Computed values

hydroxylated (101) face of α-cristobalite (SiO₂) bearing 4.9 Q³ silanols per nm², etch step (*O)2SiCl2 + HF(g) → (*O)SiCl2F + *OH (HF breaking the Si-O back bond; once the site has reacted with 1 HCl), simulation box with 1.63 nm² in-plane area
functional: r2SCAN+rVV10
final-state length of the newly formed Si–F bond: 1.58 Å
final-state length of the newly formed O–H bond: 0.97 Å